Simulation summary

MgSn2GeO4 (I4mm) was studied in optB88-vdW (remark: doubtful: the cell and its end members may not have kept one structure), where its formation energy referenced to the I4mm phases of MgSn3O4 and MgGe3O4 equals 13.02 meV/atom.